Relaxed structures from a DFT study of Bi on Se's site in MgZnSe2 (P-4m2)

They can include metastable forms and reference structures, such as a clean host or a free molecule. Learned potentials proposed many of the starting structures, and made any amorphous part.

A periodic cell (BiMg24Se47Zn24, charge +1, atomic moments summing to 1.3 μB), relaxed in r2SCAN+rVV10:
96
Lattice="0 8.1612 11.6317 8.1612 -12.2419 0 8.1612 12.2419 0" pbc="T T T"
Mg 4.08 -4.084 0.009
Mg 8.161 -4.063 0.029
Mg 12.241 -4.082 0.005
Mg 4.099 -0.021 0.017
Mg 8.15 -0.008 0.01
Mg 12.198 -0.023 0.011
Mg 4.111 4.092 0.016
Mg 8.16 4.079 -0.001
Mg 12.207 4.091 0.011
Mg 8.162 8.143 0.024
Se 4.094 -2.05 1.543
Se 12.233 -2.048 1.539
Se 4.229 2.036 1.509
Se 8.159 2.037 1.513
Se 12.089 2.034 1.499
Se 4.091 6.124 1.538
Se 8.167 6.109 1.536
Se 12.233 6.119 1.533
Bi 8.157 -10.2 1.65
Se 8.156 -6.124 1.569
Se 8.162 -2.035 1.55
Se 8.161 10.197 1.573
Zn 6.08 -6.114 2.93
Zn 10.237 -6.109 2.926
Zn 6.13 -2.041 2.933
Zn 10.199 -2.039 2.929
Zn 10.121 2.037 2.943
Zn 6.132 6.117 2.922
Zn 10.196 6.115 2.925
Zn 6.084 10.194 2.933
Zn 10.241 10.193 2.93
Zn 2.341 2.042 2.983
Zn 6.199 2.038 2.951
Zn 13.975 2.032 2.974
Se 6.113 -4.085 4.305
Se 10.197 -4.081 4.305
Se 2.066 -0.008 4.314
Se 6.132 -0.008 4.318
Se 10.2 -0.006 4.314
Se 14.26 -0.011 4.317
Se 2.063 4.095 4.314
Se 6.133 4.082 4.31
Se 10.19 4.078 4.306
Se 14.259 4.086 4.307
Se 6.119 8.157 4.299
Se 10.195 8.156 4.298
Mg 8.153 -4.095 5.819
Mg 8.168 -0.007 5.836
Mg 4.106 4.089 5.843
Mg 8.163 4.078 5.844
Mg 12.218 4.086 5.832
Mg 4.079 8.161 5.82
Mg 8.157 8.158 5.828
Mg 12.23 8.15 5.819
Mg 8.163 12.256 5.829
Mg 8.156 16.314 5.822
Mg 4.106 -0.012 5.851
Mg 12.226 -0.01 5.851
Se 8.159 -6.128 7.344
Se 8.155 -2.056 7.347
Se 12.262 2.046 7.344
Se 12.223 6.119 7.349
Se 8.157 10.206 7.338
Se 12.227 10.183 7.348
Se 4.069 2.042 7.351
Se 8.168 2.03 7.361
Se 4.093 6.127 7.356
Se 8.163 6.12 7.357
Se 4.081 10.188 7.354
Se 8.164 14.29 7.35
Zn 6.11 -2.049 8.693
Zn 10.196 -2.049 8.699
Zn 6.106 2.062 8.704
Zn 10.232 2.064 8.704
Zn 2.057 6.09 8.701
Zn 6.131 6.118 8.742
Zn 10.189 6.117 8.745
Zn 14.259 6.088 8.696
Zn 6.125 10.197 8.728
Zn 10.187 10.195 8.731
Zn 6.132 14.284 8.742
Zn 10.196 14.283 8.741
Se 6.058 -0.009 10.078
Se 10.262 -0.006 10.076
Se 2.038 4.083 10.122
Se 6.127 4.071 10.126
Se 10.194 4.072 10.125
Se 14.289 4.083 10.121
Se 2.087 8.153 10.084
Se 6.121 8.157 10.111
Se 10.18 8.158 10.11
Se 14.21 8.154 10.073
Se 6.128 12.24 10.101
Se 10.194 12.239 10.102
Mg 8.161 0.316 11.375
Mg 8.143 20.083 11.385

A periodic cell (BiMg24Se47Zn24, charge +3), relaxed in r2SCAN+rVV10:
96
Lattice="0 8.1612 11.6317 8.1612 -12.2419 0 8.1612 12.2419 0" pbc="T T T"
Mg 4.061 -4.066 0.013
Mg 12.262 -4.089 0.024
Mg 8.154 0.011 0.013
Mg 8.151 8.141 0.045
Mg 8.099 -3.96 0.095
Mg 4.133 -0.001 0.063
Mg 4.153 4.069 0.08
Bi 8.472 -9.177 0.96
Se 8.206 -6.383 1.406
Se 12.193 -2.033 1.511
Se 8.197 2.05 1.518
Se 12.185 2.069 1.45
Se 4.111 6.132 1.538
Se 8.155 6.107 1.542
Se 12.2 6.124 1.512
Se 4.085 -2.049 1.55
Se 8.142 -2.003 1.603
Se 4.266 2.036 1.556
Se 8.108 10.223 1.552
Zn 6.064 -6.138 2.826
Zn 2.21 2.31 2.817
Zn 10.272 -6.062 2.925
Zn 10.206 -1.993 2.946
Zn 10.174 2.088 2.909
Zn 6.145 6.129 2.944
Zn 10.17 6.157 2.934
Zn 6.04 10.153 2.888
Zn 10.196 10.276 2.897
Zn 6.083 -2.04 2.976
Zn 6.241 2.019 2.972
Zn 13.763 1.995 3.195
Se 1.954 0.175 4.125
Se 14.402 4.065 4.21
Se 6.127 -4.151 4.253
Se 10.184 -4.042 4.285
Se 14.261 -0.043 4.294
Se 10.215 0.057 4.299
Se 6.175 4.08 4.314
Se 10.236 4.101 4.313
Se 6.085 8.169 4.319
Se 10.166 8.219 4.269
Se 6.137 -0.008 4.35
Se 2.087 4.219 4.353
Mg 3.975 0.029 5.691
Mg 12.33 4.153 5.742
Mg 8.145 -4.098 5.801
Mg 8.194 -0.02 5.827
Mg 12.216 -0.047 5.844
Mg 8.186 4.103 5.832
Mg 4.138 4.199 5.809
Mg 8.144 8.181 5.819
Mg 12.215 8.16 5.775
Mg 8.183 12.283 5.79
Mg 0.06 4.102 5.869
Mg 4.048 8.192 5.851
Se 3.887 2.095 7.196
Se 12.178 10.24 7.248
Se 8.155 -2.055 7.333
Se 12.365 2.082 7.266
Se 12.198 6.122 7.331
Se 8.133 10.239 7.313
Se 8.127 14.296 7.342
Se 8.146 -6.095 7.377
Se 8.143 2.018 7.442
Se 8.153 6.123 7.356
Se 4.098 6.164 7.4
Se 4.022 10.218 7.421
Zn 10.336 2.563 8.306
Zn 6.06 -1.945 8.58
Zn 5.75 2.082 8.628
Zn 10.13 -2.148 8.748
Zn 2.05 6.083 8.724
Zn 10.166 6.184 8.725
Zn 14.226 6.157 8.688
Zn 6.125 10.22 8.727
Zn 10.176 10.216 8.685
Zn 6.14 6.162 8.754
Zn 6.174 14.335 8.802
Zn 10.129 14.283 8.751
Se 6.051 0.085 9.973
Se 14.16 8.261 10.012
Se 6.141 4.028 10.11
Se 2.021 4.076 10.13
Se 14.278 4.149 10.124
Se 6.127 8.181 10.122
Se 10.174 8.186 10.099
Se 10.189 12.236 10.088
Se 6.101 12.27 10.099
Mg 8.175 1.461 10.197
Se 10.142 4.052 10.169
Se 2.071 8.122 10.175
Se 10.057 -0.266 10.435
Mg 8.046 19.937 11.255
Mg 12.196 8.146 11.618
Mg 8.154 12.247 11.624
Mg 12.237 12.298 11.584

A periodic cell (BiMg24Se47Zn24, atomic moments summing to 0.7 μB), relaxed in r2SCAN+rVV10:
96
Lattice="0 8.1612 11.6317 8.1612 -12.2419 0 8.1612 12.2419 0" pbc="T T T"
Mg 4.087 -4.073 0.003
Mg 8.163 -4.108 0.031
Mg 12.247 -4.079 0.005
Mg 4.077 0.016 0.034
Mg 8.148 -0.008 0.023
Mg 12.219 0.011 0.032
Mg 4.088 4.068 0.025
Mg 8.157 4.084 0
Mg 12.227 4.069 0.018
Mg 8.165 8.199 0.021
Se 8.165 -6.206 1.508
Se 8.163 -2.055 1.538
Se 4.085 -2.035 1.532
Se 12.238 -2.04 1.534
Se 8.159 2.043 1.525
Se 4.084 6.118 1.525
Se 8.155 6.134 1.513
Se 12.236 6.122 1.518
Se 8.163 10.284 1.52
Bi 8.175 -10.196 1.607
Se 4.156 2.044 1.556
Se 12.167 2.045 1.555
Zn 6.109 -6.141 2.897
Zn 10.21 -6.143 2.901
Zn 6.121 -2.036 2.917
Zn 10.202 -2.043 2.923
Zn 6.166 2.044 2.925
Zn 10.157 2.037 2.923
Zn 6.124 6.12 2.907
Zn 10.194 6.119 2.898
Zn 6.113 10.229 2.913
Zn 10.214 10.232 2.914
Zn 14.138 2.042 3.019
Zn 2.201 2.053 3.041
Se 6.118 -4.092 4.274
Se 10.191 -4.097 4.281
Se 6.136 0.002 4.304
Se 10.198 -0.005 4.305
Se 6.136 4.088 4.295
Se 10.176 4.086 4.289
Se 14.234 4.122 4.348
Se 6.127 8.167 4.27
Se 10.178 8.166 4.265
Se 2.087 -0.03 4.362
Se 14.244 -0.035 4.359
Se 2.084 4.134 4.364
Mg 8.152 -4.093 5.809
Mg 8.167 -0.001 5.831
Mg 4.123 4.109 5.844
Mg 8.158 4.099 5.834
Mg 12.191 4.098 5.836
Mg 16.315 4.074 5.818
Mg 4.084 8.153 5.79
Mg 8.153 8.166 5.817
Mg 12.221 8.151 5.788
Mg 8.164 12.242 5.827
Mg 4.12 -0.01 5.859
Mg 12.216 -0.015 5.857
Se 8.159 -2.052 7.344
Se 8.173 2.049 7.348
Se 4.07 2.06 7.338
Se 12.267 2.053 7.342
Se 4.124 6.138 7.345
Se 12.189 6.129 7.345
Se 4.093 10.172 7.338
Se 12.219 10.174 7.337
Se 8.16 -6.124 7.352
Se 8.152 6.135 7.36
Se 8.155 10.197 7.353
Se 8.167 14.283 7.353
Zn 6.095 -2.056 8.691
Zn 10.218 -2.056 8.691
Zn 6.106 2.082 8.693
Zn 10.236 2.072 8.703
Zn 2.069 6.09 8.687
Zn 14.245 6.086 8.686
Zn 6.123 10.194 8.736
Zn 10.188 10.195 8.737
Zn 6.138 14.279 8.744
Zn 10.2 14.284 8.739
Zn 6.129 6.14 8.759
Zn 10.175 6.132 8.757
Se 6.039 0.014 10.029
Se 10.282 0.008 10.033
Se 2.113 8.137 10.046
Se 14.192 8.135 10.046
Se 2.044 4.088 10.117
Se 6.133 4.083 10.12
Se 10.195 4.079 10.127
Se 14.287 4.085 10.115
Se 6.113 8.17 10.135
Se 10.183 8.166 10.133
Se 6.115 12.237 10.112
Se 10.198 12.242 10.108
Mg 8.149 -4.174 11.37
Mg 8.158 0.09 11.355

A periodic cell (BiMg24Se47Zn24, charge +2, atomic moments summing to 0.7 μB), relaxed in r2SCAN+rVV10:
96
Lattice="0 8.1612 11.6317 8.1612 -12.2419 0 8.1612 12.2419 0" pbc="T T T"
Mg 4.062 -4.068 0.036
Mg 12.267 -4.091 0.049
Mg 8.146 0.057 0.017
Mg 8.132 4.114 0.004
Mg 12.217 4.126 0.003
Mg 8.159 8.185 0.044
Mg 4.109 -0.025 0.055
Mg 4.125 4.035 0.125
Mg 8.092 -3.906 0.174
Bi 8.523 -9.771 0.993
Se 8.164 -6.143 1.419
Se 12.203 -2.036 1.547
Se 12.191 2.041 1.475
Se 8.209 2.083 1.534
Se 8.147 6.138 1.548
Se 12.196 6.126 1.545
Se 8.132 10.267 1.54
Se 4.084 -2.049 1.583
Se 8.146 -1.905 1.634
Se 4.294 1.992 1.588
Se 4.096 6.119 1.555
Zn 6.111 -6.08 2.808
Zn 10.196 -6.068 2.877
Zn 10.183 2.072 2.933
Zn 2.249 2.196 2.897
Zn 10.161 6.14 2.945
Zn 6.084 10.16 2.887
Zn 10.187 10.251 2.928
Zn 6.094 -2.018 3
Zn 10.202 -1.999 2.98
Zn 6.264 2.017 2.997
Zn 6.136 6.125 2.951
Zn 13.802 2.028 3.2
Se 2.001 0.102 4.228
Se 14.371 4.101 4.226
Se 6.116 -4.118 4.29
Se 10.186 -4.059 4.3
Se 14.281 -0.025 4.304
Se 10.22 0.054 4.34
Se 6.18 4.079 4.335
Se 10.213 4.085 4.335
Se 2.083 4.187 4.318
Se 6.093 8.172 4.324
Se 10.163 8.192 4.296
Se 6.158 0.004 4.396
Mg 8.15 -4.114 5.817
Mg 4.024 0.008 5.773
Mg 0.057 4.062 5.833
Mg 12.312 4.138 5.758
Mg 4.119 4.157 5.803
Mg 8.139 8.159 5.838
Mg 12.213 8.153 5.8
Mg 8.184 12.256 5.828
Mg 8.208 -0.031 5.888
Mg 12.234 -0.039 5.867
Mg 8.175 4.054 5.883
Mg 4.052 8.176 5.854
Se 8.152 -6.146 7.35
Se 3.949 2.077 7.258
Se 12.329 2.077 7.312
Se 12.201 6.107 7.337
Se 8.13 10.211 7.345
Se 12.192 10.215 7.299
Se 8.157 -2.086 7.368
Se 4.107 6.13 7.377
Se 8.162 6.105 7.373
Se 4.027 10.205 7.421
Se 8.132 14.281 7.358
Se 8.149 1.985 7.519
Zn 10.31 2.557 8.409
Zn 6.071 -2.025 8.646
Zn 5.825 2.052 8.714
Zn 2.05 6.016 8.702
Zn 14.251 6.099 8.682
Zn 10.18 6.176 8.741
Zn 6.111 10.199 8.749
Zn 10.18 10.205 8.714
Zn 10.147 -2.21 8.771
Zn 6.134 6.125 8.758
Zn 6.163 14.313 8.809
Zn 10.15 14.258 8.756
Se 14.165 8.159 10.008
Se 6.045 0.013 10.051
Se 6.137 4.044 10.147
Se 14.278 4.115 10.137
Se 2.085 8.014 10.127
Se 6.119 8.157 10.127
Se 10.177 8.179 10.119
Se 10.179 12.223 10.115
Se 6.072 12.25 10.122
Se 10.192 16.278 10.139
Se 10.149 4.099 10.214
Mg 8.16 1.3 10.535
Se 10.018 -0.445 10.557
Mg 16.231 7.984 11.39
Mg 12.213 8.122 11.624

A periodic cell (BiMg24Se47Zn24, charge +3), relaxed in r2SCAN+rVV10:
96
Lattice="0 8.1612 11.6317 8.1612 -12.2419 0 8.1612 12.2419 0" pbc="T T T"
Mg 8.166 0.02 0.035
Mg 12.242 -0.047 0.043
Mg 8.168 4.045 0.03
Mg 12.229 4.117 0.045
Mg 4.091 -4.071 0.08
Mg 12.273 -4.078 0.067
Mg 8.107 -3.961 0.212
Mg 4.22 -0.001 0.161
Mg 4.216 4.054 0.153
Mg 8.127 8.059 0.272
Bi 8.737 -10.261 0.408
Se 8.161 -6.219 1.436
Se 12.256 2.035 1.517
Se 8.151 10.333 1.477
Se 4.134 -2.058 1.611
Se 12.21 -2.047 1.58
Se 4.367 2.031 1.626
Se 8.249 2.033 1.569
Se 8.159 6.005 1.648
Se 4.121 6.131 1.571
Se 12.199 6.122 1.574
Se 8.161 -1.944 1.654
Zn 2.163 2.027 2.689
Zn 6.122 -6.089 2.825
Zn 10.206 -6.133 2.875
Zn 6.112 10.18 2.87
Zn 10.216 10.225 2.904
Zn 6.137 -2.024 3.047
Zn 10.206 -2.036 3.006
Zn 6.315 2.023 3.047
Zn 10.23 2.028 2.95
Zn 6.122 6.107 3.006
Zn 10.198 6.101 3.014
Zn 13.826 2.026 3.284
Se 2.02 0.059 4.21
Se 1.998 4.042 4.191
Se 6.143 -4.136 4.324
Se 10.183 -4.125 4.3
Se 14.343 4.121 4.288
Se 6.125 8.187 4.315
Se 10.162 8.188 4.29
Se 6.155 12.202 4.338
Se 6.175 0.005 4.428
Se 10.252 0.014 4.367
Se 10.206 4.035 4.365
Se 6.165 4.074 4.389
Mg 4.029 4.107 5.73
Mg 8.177 -4.098 5.843
Mg 4.03 0.023 5.789
Mg 0.053 4.081 5.836
Mg 12.28 4.077 5.801
Mg 4.065 8.177 5.809
Mg 12.213 8.177 5.79
Mg 8.227 12.267 5.841
Mg 12.266 -0.051 5.896
Mg 8.228 -0.021 5.901
Mg 8.172 4.049 5.918
Mg 8.153 8.17 5.851
Se 3.928 2.1 7.298
Se 12.102 6.101 7.302
Se 12.219 10.216 7.312
Se 8.197 -2.076 7.394
Se 12.331 2.047 7.388
Se 4.118 6.12 7.357
Se 8.141 6.116 7.385
Se 4.097 10.164 7.414
Se 8.17 10.219 7.358
Se 8.151 14.311 7.373
Se 8.128 -6.109 7.461
Se 8.146 1.986 7.53
Zn 10.293 2.512 8.484
Zn 2.104 5.743 8.525
Zn 10.221 -2.083 8.71
Zn 6.097 -2.039 8.657
Zn 5.844 2.053 8.709
Zn 14.028 6.117 8.696
Zn 10.209 10.207 8.732
Zn 6.153 6.089 8.8
Zn 10.127 6.189 8.79
Zn 6.167 10.195 8.764
Zn 6.194 14.325 8.834
Zn 10.137 14.258 8.798
Se 14.198 8.155 10.048
Se 6.027 -0.001 10.052
Se 6.131 8.141 10.13
Se 10.208 8.193 10.15
Se 10.204 12.232 10.14
Se 6.131 12.255 10.128
Se 6.136 4.025 10.173
Se 10.156 4.119 10.239
Se 10.136 16.327 10.249
Se 6.182 16.41 10.191
Se 2.012 8.325 10.43
Se 10.17 -0.28 10.453
Mg 8.133 1.22 10.602
Mg 8.096 19.102 10.621

A periodic cell (BiMg24Se47Zn24, charge +3), relaxed in r2SCAN+rVV10:
96
Lattice="0 8.1612 11.6317 8.1612 -12.2419 0 8.1612 12.2419 0" pbc="T T T"
Mg 12.235 -4.092 0.046
Mg 4.118 -0.037 0.013
Mg 8.153 0 0.037
Mg 8.184 4.069 0.025
Mg 4.042 -4.104 0.053
Mg 8.189 -3.957 0.141
Mg 12.176 -0.017 0.085
Mg 12.2 4.063 0.098
Mg 8.156 8.112 0.079
Bi 7.903 -9.144 0.994
Se 8.106 -6.369 1.461
Se 4.122 -2.051 1.545
Se 4.143 2.048 1.479
Se 12.231 -2.064 1.573
Se 8.172 -2.004 1.643
Se 8.139 2.033 1.55
Se 12.077 2.026 1.572
Se 4.103 6.108 1.554
Se 8.158 6.086 1.581
Se 12.204 6.118 1.571
Se 8.205 10.194 1.59
Zn 14.144 2.296 2.82
Zn 10.238 -6.153 2.874
Zn 6.157 2.071 2.932
Zn 10.273 10.127 2.929
Zn 6.115 10.261 2.933
Zn 6.023 -6.073 2.98
Zn 10.24 -2.051 2.999
Zn 6.104 -2.006 2.988
Zn 10.107 2.011 2.991
Zn 6.136 6.145 2.965
Zn 10.171 6.107 2.977
Zn 2.56 1.966 3.222
Se 14.37 0.16 4.143
Se 1.912 4.032 4.24
Se 10.182 -4.158 4.287
Se 6.122 -4.054 4.33
Se 6.111 0.044 4.333
Se 6.078 4.083 4.337
Se 10.146 4.061 4.345
Se 6.139 8.205 4.3
Se 10.22 12.178 4.328
Se 10.198 -0.016 4.373
Se 14.231 4.19 4.378
Se 10.231 8.145 4.355
Mg 12.354 0.014 5.718
Mg 8.164 -4.11 5.84
Mg 3.99 4.127 5.775
Mg 12.18 4.185 5.837
Mg 4.091 8.15 5.806
Mg 8.162 8.167 5.844
Mg 8.129 12.266 5.818
Mg 4.108 -0.073 5.876
Mg 8.14 -0.035 5.852
Mg 8.126 4.086 5.851
Mg 16.251 4.082 5.902
Mg 12.259 8.177 5.902
Se 12.462 2.084 7.218
Se 3.967 2.055 7.304
Se 4.144 10.228 7.279
Se 8.193 10.221 7.34
Se 8.151 -6.112 7.406
Se 8.175 -2.063 7.367
Se 4.103 6.106 7.356
Se 8.145 6.107 7.374
Se 12.201 6.14 7.439
Se 8.203 14.276 7.373
Se 8.189 2.009 7.462
Se 12.306 10.208 7.467
Zn 5.998 2.509 8.358
Zn 10.266 -1.965 8.623
Zn 10.597 2.045 8.635
Zn 2.072 6.139 8.709
Zn 6.133 6.173 8.747
Zn 6.152 10.211 8.704
Zn 6.208 -2.135 8.789
Zn 10.148 6.131 8.773
Zn 14.251 6.071 8.763
Zn 10.197 10.203 8.761
Zn 6.209 14.272 8.789
Zn 10.155 14.315 8.828
Se 10.289 0.073 10.009
Se 2.146 8.238 10.047
Se 10.148 3.982 10.142
Se 6.137 8.174 10.117
Se 10.18 8.153 10.145
Se 6.149 12.223 10.121
Se 10.237 12.253 10.131
Mg 8.208 1.511 10.233
Se 6.165 4.043 10.193
Se 2.028 4.133 10.151
Se 14.242 8.12 10.197
Se 6.121 16.304 10.166
Se 6.31 -0.244 10.464
Mg 8.254 19.893 11.281
Mg 4.103 12.287 11.62

A periodic cell (BiMg12Se23Zn12, charge +3), relaxed in r2SCAN+rVV10 with forces of up to 0.22 eV/Å left:
48
Lattice="-4.0806 -8.1612 -5.8158 4.0806 -8.1612 5.8158 -8.1612 4.0806 5.8158" pbc="T T T"
Zn -6.723 -6.135 -2.419
Se -2.025 -12.434 -1.503
Se -6.093 -8.204 -1.463
Se -2.009 -4.143 -1.509
Se -1.88 -8.329 -1.381
Se -6.106 -4.062 -1.44
Mg -4.045 -8.235 0.042
Mg -4.036 -4.129 0.042
Mg -8.13 -4.162 0.107
Mg 0.173 -8.149 0.271
Bi -1.065 -13.306 0.951
Se 0.116 -10.534 1.393
Se -0.076 -1.802 1.427
Se -4.026 -10.263 1.532
Se -3.888 -6.18 1.477
Se 0.081 -6.025 1.547
Se -8.07 -2.104 1.549
Se -4.06 -2.114 1.565
Se -8.082 -6.246 1.663
Zn -10.279 -5.761 2.547
Zn -1.968 -10.254 2.823
Zn -6.04 -10.292 2.926
Zn -5.744 -6.275 2.925
Zn -2.042 -2.052 2.911
Zn -1.918 -6.174 2.954
Zn -6.05 -2.146 2.965
Zn -9.594 -2.137 3.336
Se -1.982 -8.254 4.229
Se 2.02 -8.337 4.195
Se -2.008 -4.099 4.244
Se -6.03 -12.315 4.332
Se -6.096 -8.257 4.307
Se -6.123 -4.248 4.326
Se -6.065 -0.087 4.335
Mg -8.138 -6.745 4.485
Mg -8.171 -11.936 5.65
Mg 0.019 -8.32 5.775
Mg -4.018 -8.244 5.778
Mg -4.015 -4.163 5.796
Mg -0.062 -4.096 5.833
Mg -8.105 0.119 5.838
Mg -4.068 -0.146 5.907
Se -3.962 -6.216 7.291
Se -0.016 -6.237 7.293
Se -3.996 -2.18 7.378
Zn -5.962 -6.274 8.626
Zn -6.04 -2.235 8.672
Zn -2.08 -6.21 8.811

A periodic cell (BiMg12Se23Zn12, charge +2, atomic moments summing to 0.7 μB), relaxed in r2SCAN+rVV10:
48
Lattice="-4.0806 -8.1612 -5.8158 4.0806 -8.1612 5.8158 -8.1612 4.0806 5.8158" pbc="T T T"
Zn -6.596 -6.082 -2.742
Se -2.26 -12.225 -1.776
Se -6.096 -8.121 -1.566
Se -1.992 -8.171 -1.459
Se -6.18 -4.077 -1.43
Se -1.914 -3.951 -1.269
Mg -8.121 -8.147 0.006
Mg -4.074 -8.136 -0.003
Mg -8.23 -4.058 0.127
Mg -4.076 -4.056 0.069
Mg 0.136 -3.998 0.193
Se -4.067 -10.227 1.443
Se -0.049 -6.206 1.474
Se -4.068 -6.121 1.508
Se -0.026 -1.792 1.527
Se 0.002 -10.766 1.604
Se -8.139 -6.132 1.558
Se -8.133 -2.008 1.613
Se -4.133 -2.02 1.569
Bi 0.017 -13.722 1.823
Zn -6.089 -10.222 2.816
Zn -10.211 -6 2.835
Zn -2.154 -10.271 2.928
Zn -6.063 -6.098 2.881
Zn -2.053 -6.137 2.896
Zn -2.086 -2.017 2.883
Zn -6.115 -2.037 3.008
Zn -9.935 -1.91 3.24
Se -6 -8.196 4.201
Se -2.049 -8.214 4.225
Se 1.889 -8.16 4.157
Se -2.064 -4.071 4.215
Se -6.077 -12.209 4.263
Se -6.121 -4.129 4.329
Se -6.103 0.023 4.351
Mg -8.254 -7.954 5.139
Mg -4.036 -8.186 5.837
Mg -0.064 -8.209 5.807
Mg -4.051 -4.093 5.789
Mg -0.058 -4.089 5.753
Mg -8.121 -4.202 5.853
Se -4.111 -6.127 7.327
Se -0.167 -6.125 7.273
Se -4.055 -2.051 7.302
Zn -6.142 -2.074 8.561
Zn -6.049 -6.211 8.767
Zn -2.132 -6.147 8.753
Mg -4.17 -4.214 11.272

A periodic cell (BiMg12Se23Zn12, charge +3), relaxed in HSE06 with forces of up to 0.11 eV/Å left:
48
Lattice="-4.0806 -8.1612 -5.8158 4.0806 -8.1612 5.8158 -8.1612 4.0806 5.8158" pbc="T T T"
Zn -2.32 -10.096 -2.976
Zn -6.661 -6.235 -2.614
Se -2.096 -12.12 -1.624
Se -2.044 -8.081 -1.609
Se -6.104 -8.261 -1.516
Se -6.075 -4.189 -1.529
Se -1.946 -3.992 -1.474
Mg -4.058 -12.233 0.003
Mg -4.053 -8.227 -0.034
Mg -3.99 -4.137 -0.029
Mg -8.08 -8.281 0.088
Mg -0.124 -8.069 0.058
Mg -8.097 -4.15 0.088
Bi 0.269 -13.361 0.911
Se -0.006 -10.612 1.376
Se -0.153 -1.965 1.44
Se -4.133 -10.223 1.54
Se -3.94 -6.189 1.477
Se -0.02 -6.122 1.576
Se -4.139 -2.164 1.558
Se -7.996 -2.15 1.596
Se -8.135 -6.226 1.666
Zn -5.943 -5.684 2.548
Zn -10.071 -1.822 2.827
Zn -6.134 -10.375 2.947
Zn -2.106 -10.332 2.866
Zn -2.135 -2.144 2.902
Zn -1.998 -6.171 3.026
Zn -6.067 -2.104 3.059
Se 1.853 -8.159 4.132
Se -2.041 -8.3 4.24
Se -6.015 -12.391 4.332
Se -2.038 -4.124 4.332
Mg -8.063 -6.792 4.41
Se -6.171 -4.244 4.449
Se -6.04 -0.064 4.398
Se -6.216 -8.539 4.668
Mg -0.046 -8.322 5.823
Mg -3.958 -8.285 5.904
Mg -4.027 -4.182 5.887
Mg -8.104 -0.025 5.87
Se -0.049 -6.2 7.235
Se -4.051 -6.22 7.361
Se -4.057 -2.14 7.393
Zn -6.128 -6.161 8.64
Zn -2.022 -6.273 8.722
Zn -6.104 -1.96 8.694
Mg -4.196 -4.542 11.105

A periodic cell (BiMg12Se23Zn12, charge +2, net moment 1 μB), relaxed in HSE06:
48
Lattice="-4.0806 -8.1612 -5.8158 4.0806 -8.1612 5.8158 -8.1612 4.0806 5.8158" pbc="T T T"
Zn -2.298 -10.144 -2.938
Zn -6.635 -6.154 -2.639
Se -2.098 -12.182 -1.589
Se -6.098 -8.202 -1.539
Se -2.012 -8.137 -1.545
Se -6.096 -4.109 -1.542
Se -1.966 -4.032 -1.549
Mg -3.993 -4.126 -0.071
Mg -4.065 -12.219 0.019
Mg -4.059 -8.207 -0.023
Mg -8.072 -8.278 0.086
Mg -8.122 -4.181 0.071
Mg -0.094 -8.051 0.165
Bi 0.325 -13.889 0.924
Se -0.056 -10.33 1.35
Se -0.103 -1.906 1.42
Se -4.156 -10.203 1.546
Se -3.969 -6.155 1.481
Se -4.097 -2.142 1.517
Se -0.028 -5.999 1.554
Se -7.972 -2.184 1.592
Se -8.141 -6.248 1.691
Zn -5.979 -5.671 2.579
Zn -2.066 -10.239 2.801
Zn -2.084 -2.093 2.865
Zn -10.044 -1.963 2.873
Zn -6.143 -10.423 2.968
Zn -1.997 -6.119 3.009
Zn -6.024 -2.127 3.029
Se 1.877 -8.215 4.111
Se -2.084 -8.238 4.244
Se -6.015 -12.479 4.287
Se -2.033 -4.068 4.322
Se -6.025 -0.091 4.373
Se -6.16 -4.208 4.455
Mg -8.092 -6.885 4.643
Se -6.287 -8.678 4.755
Mg -0.039 -8.306 5.763
Mg -8.125 0.065 5.8
Mg -4.006 -8.322 5.896
Mg -4.022 -4.178 5.877
Se -0.036 -6.207 7.213
Se -4.06 -6.242 7.318
Se -4.065 -2.143 7.394
Zn -6.171 -6.182 8.567
Zn -2.032 -6.318 8.678
Zn -6.132 -2.011 8.698
Mg -4.18 -4.222 11.24

A periodic cell (BiMg12Se23Zn12, charge +1, net moment 2 μB), relaxed in HSE06:
48
Lattice="-4.0806 -8.1612 -5.8158 4.0806 -8.1612 5.8158 -8.1612 4.0806 5.8158" pbc="T T T"
Zn -6.481 -6.12 -2.848
Se -2.111 -12.238 -1.577
Se -6.113 -8.155 -1.533
Se -1.972 -8.184 -1.468
Se -6.129 -4.081 -1.531
Se -1.981 -4.055 -1.462
Mg -8.142 -8.148 0.019
Mg -4.06 -8.134 -0.012
Mg -8.144 -4.08 0.039
Mg -4.069 -4.092 -0.009
Se -4.099 -10.184 1.492
Se -8.126 -6.118 1.54
Se -4.063 -6.113 1.511
Se -0.007 -6.121 1.54
Se -4.04 -2.053 1.511
Se -7.997 -2.03 1.52
Se -0.031 -10.237 1.56
Se 0.024 -2.002 1.557
Bi 0.048 -14.264 1.691
Zn -6.127 -10.191 2.875
Zn -2.109 -10.193 2.912
Zn 2.021 -10.237 2.909
Zn -10.159 -6.086 2.9
Zn -6.071 -6.092 2.903
Zn -2.046 -6.118 2.918
Zn -2.042 -2.047 2.912
Zn -9.87 -2.038 3.034
Zn -6.015 -2.039 2.957
Se 1.959 -8.162 4.247
Se -6.078 -12.219 4.286
Se -6.068 -8.163 4.274
Se -2.063 -8.164 4.282
Se -6.102 -4.086 4.32
Se -2.052 -4.074 4.284
Se -6.102 0.011 4.327
Mg -8.186 -7.858 5.542
Mg -0.044 -8.191 5.812
Mg -4.061 -8.145 5.844
Mg -4.066 -4.077 5.824
Mg -0.032 -4.057 5.807
Mg -8.11 -4.084 5.875
Mg -8.114 0.003 5.877
Se -0.172 -6.122 7.276
Se -4.078 -2.035 7.335
Se -4.127 -6.107 7.351
Zn -2.123 -6.133 8.749
Zn -6.116 -2.043 8.687
Mg -4.118 -4.356 11.379
